Computed values

| Crystal | Space group | Theory | Remark | Result |
|---|---|---|---|---|
| Ni₃Co₄ | P6₃/m | HSEsol | - | DOS within ~0.4 eV of EF 0.270 states/eV per atom; degree of spin polarisation around EF -22.70 %; largest on-site spin moment 2.155 μ_B |
| SnZn₁₄Pt₂₀Mg₅ | I4/m | BEEF-vdW | doubtful | DOS within ~0.4 eV of EF 0.236 states/eV per atom |